Calculated properties

## trigonal Cu₅Hg (P3m1)
PET-OMAD-S (machine-learned potential) results
volume per atom: 13.2 Å3/atom

## tetragonal Pb₂TiSnO₆ (P4mm), uniaxial [110] strain of -1%
DFT-LDA results
remark: doubtful: it relaxed to a cell whose proportions differ from the given one's by over 8%
volume per atom: 12.8 Å3/atom

## tetragonal SrPd₂As₂ (P4/nmm)
PET-OMat-S (machine-learned potential) results
volume per atom: 20.5 Å3/atom

## tetragonal strontium bromide iodide (P4/nmm), at 0.5 gigapascals
LAK results
volume per atom: 38.7 Å3/atom